Calculated properties

V2GeO [Cmmm], at 12 GPa by DFT-PBEsol => mean atomic volume 11 A^3/atom
NbSnSe2Te2 [P2/m], -4.5% biaxial strain in the (001) plane by rev-vdW-DF2 => mean atomic volume 27 A^3/atom